DFT results

| crystal | space group | case | theory | remark | result |
|---|---|---|---|---|---|
| monoclinic Si8C7Ge | Pm, monoclinic | substitutional In on the Si site (site 1 of 8), 1 in 16 | DFT (LDA) | - | electronic DOS in a window of about ±0.4 eV centered on the Fermi energy 0.016 states/eV per atom |
| rhombohedral ZnSiN2 | R3m, rhombohedral | neutral interstitial H, 28-atom cell, from the pure elements | MACE-MPA-0 (machine-learned potential) | doubtful: it includes the strain energy of another functional's geometry | E_f 1.02 eV |